Computed values

| formula | symmetry | functional | result |
|---|---|---|---|
| K3ZnP2H | Cm | DFT (r2SCAN) | theoretical density 1.80 g cm⁻³; formation energy with respect to competing phases 96 meV/atom; E_coh per atom 2.30 eV/atom |
| IIrTe | P6₃mc, hexagonal | r2SCAN+rVV10 | atomic volume 28 A^3/atom |